DFT results

compound  symmetry  system  theory  remark  result
CsIrS2  R3m, rhombohedral  -  PET-OMat-S (machine-learned potential)  -  lowest optical phonon at the zone centre (negative if imaginary) 61.66 cm⁻¹
Tl2ZnF4  I4/mmm, tetragonal  -  PET-MAD-S 1.6 (machine-learned potential)  -  lowest optical phonon at the zone centre (negative if imaginary) 36.41 cm⁻¹
ordered In0.75Ga0.25As  P-4m2, tetragonal  at the lattice parameters of In3GaSb4  PET-OMAD-S (machine-learned potential)  -  lowest optical phonon at the zone centre (negative if imaginary) 46.35 cm⁻¹
Li3UO4  I4/mmm, tetragonal  uniaxial ε_[100] = +3%, ε⊥ = 0  r²SCAN  doubtful  lowest optical phonon at the zone centre (negative if imaginary) 113.6 cm⁻¹
IrCuPt4  I422, tetragonal  -  PET-OMat-S (machine-learned potential)  -  lowest optical phonon at the zone centre (negative if imaginary) -33.37 cm⁻¹
ScTaO4  Cmc21, orthorhombic  -  r²SCAN  -  lowest optical phonon at the zone centre (negative if imaginary) 48.15 cm⁻¹; mean electronic relative permittivity 4.544; long-wavelength refractive index (mean over directions) 2.132
Ba2TcH7  Cm, monoclinic  sheared by +6.75% between the [001] and [010] axes  GGA-PBEsol  doubtful: the cell may not be fully relaxed  lowest optical phonon at the zone centre (negative if imaginary) 60.75 cm⁻¹
YTaGe  P4/nmm, tetragonal  -  HISS  -  lowest optical phonon at the zone centre (negative if imaginary) 118.4 cm⁻¹